Simulation summary

Cu3VSTe3 in R3m was studied in PBEsol+DMFT, where its calculated band gap equals 0.32 eV.
Within HSEsol, the (11-20) surface of CdS in R3m (4.1 Å film) is found to have a calculated band gap of 3.15 eV. Measurements on bulk CdS (P63mc) find a band gap of 2.4 eV (bulk).